DFT-HSE06 run on FePt5 [P-62m], (10-10) surface, 8.2 Å film finished: work function = 5.09 eV
sX-LDA run on Sr2NbN3 [C2/c, #15], (001) face, 18.7 Å film finished: ionization potential = 4.66 eV
DFT-PBEsol run on AgCu4 [P4/mmm, #123], (101) face, 10.6 Å film finished: surface energy = 1.67 J/m²
DFT-PBEsol run on Ba2PoMnO6 [Fm-3m, #225], neutral Mn_i center, 40-atom cell (remark: not the ground state; doubtful: the moment doesn't fit the electron count, so bands are partly filled on this k-mesh) finished: net spin moment of the cell = 17.52 μB, largest spin moment on one atom = 3.127 μB
SevenNet-l3i5 (machine-learned potential) run on BaMg2P2O8 [R-3, #148] finished: energy of formation = -2.73 eV per atom
DFT-PBEsol run on pyrochlore indium germanate, Re_In center, 1 in 8 finished: substitution energy = 3.25 eV
rev-vdW-DF2 run on TaSn4S6Se4 [P3m1, #156], In_Sn center (site 2 of 4), 1 in 12 (remark: doubtful: it includes the strain energy of another functional's geometry) finished: substitution energy = 0.25 eV
sX-LDA run on Fr2NaAlCl6 [Fm-3m, #225], (110) face, 10.9 Å film finished: computed smallest direct gap = 4.464 eV
DFT (LDA) run on RuCuAl2 [Fm-3m, #225], (110) face, 10.5 Å film finished: density of states within about 0.2 eV of the Fermi level = 0.418 states/eV per atom
r2SCAN+D3(BJ)-ATM run on Cd2CuP2O8 [P-1], (001) surface, 19.5 Å film finished: largest spin moment on one atom = 0.703 μB
optB88-vdW run on 2H-molybdenum ditelluride, Lu_Mo center, 1 in 8 (remark: doubtful: it includes the strain energy of another functional's geometry) finished: substitution energy = -0.35 eV
mBEEF run on Y3Pd [Pnma], (100) surface, 10.4 Å film (remark: doubtful: it includes the strain energy of another functional's geometry) finished: surface energy = 1.11 J/m²
DFT-PBEsol run on CdIrAl2 [Cmcm, #63] finished: energy of formation = -0.41 eV per atom
DFT-PBEsol run on V3AsN [Cmcm, #63], C_N center, 1 in 6 finished: density of states within about 0.4 eV of the Fermi level = 0.891 states/eV per atom
PET-OMat-S (machine-learned potential) run on Cu2InGaO4 [P-3m1, #164], Ge_Ga center, 1 in 4 finished: substitution energy = 1.68 eV
DFT-PBEsol run on Sn2GeSiO8 [C2, #5] finished: energy of formation = -1.82 eV per atom
PET-OMat-S (machine-learned potential) run on AuGeP2 [I-42d, #122] finished: bulk modulus = 78 GPa
WC run on Ti2In5 [P4/mbm, #127] finished: density of states within about 0.4 eV of the Fermi level = 0.680 states/eV per atom
PET-OMAD-S (machine-learned potential) run on CV2 [Pbcn, #60], (110) face, 7.1 Å film finished: surface energy = 2.98 J/m²
DFT-PBEsol run on Pt2AuCu9 [P4/mmm, #123] finished: density of states within about 0.4 eV of the Fermi level = 0.346 states/eV per atom
DFT-PBEsol run on Pt2Al3 [P-3m1, #164], Hf_Al center (6-fold site), 1 in 18 finished: density of states within about 0.4 eV of the Fermi level = 0.223 states/eV per atom
DFT-HSE06 run on VTaCSe2, Br_Se center (next to 3 Ta) in a sheet, 25% Br finished: density of states within about 0.4 eV of the Fermi level = 0.233 states/eV per atom
DFT-r2SCAN run on Cu3AsS2Se2 [Fmm2, #42], P_As center, 1 in 4 finished: substitution energy = -0.27 eV
DFT-PBEsol run on WMoGe4, thin film exposing the (110) face, about 9 Å thick finished: work function = 4.46 eV
optB88-vdW run on LaNi2In [P63/mmc], Y substituting for La, 1 in 8 (remark: doubtful: it includes the strain energy of another functional's geometry) finished: substitution energy = -0.15 eV
DFT-HSE06 run on GaBiTe2 [R-3m, #166], (10-10) face, 5.1 Å film finished: electron affinity = 4.22 eV
DFT-r2SCAN run on Na2MnTiS4 [P2/m, #10], Cu_Mn center, 1 in 4 finished: density of states within about 0.4 eV of the Fermi level = 0.242 states/eV per atom, spin polarisation near the Fermi level = 23.74 %, net spin moment of the cell = 3.864 μB, largest spin moment on one atom = 4.267 μB
SevenNet-0 (machine-learned potential) run on BaPdSn [P2_13, #198] finished: shear modulus (Hill average) = 4.57 GPa, Young's modulus (Hill average) = 13.21 GPa, elastic constant C11 = 41.32 GPa, elastic constant C12 = 37.87 GPa, elastic constant C44 = 8.58 GPa, Poisson's ratio (Hill average) = 0.444
DFT-PBEsol run on Mn3Ge [Pm-3m], (311) surface, 6.5 Å film (remark: doubtful) finished: net moment = 0.72 μB per atom
DFT-r2SCAN run on CaSn2S3 [I4/mmm, #139] finished: energy of formation = -1.09 eV per atom
vdW-DF run on K2MnI5 [I4mm, #107], (100) face, 4.2 Å film finished: ionization potential = 5.64 eV
DFT-PBEsol run on CsEuS2 [R-3m, #166], (11-20) face, 8.3 Å film finished: surface energy = 0.53 J/m²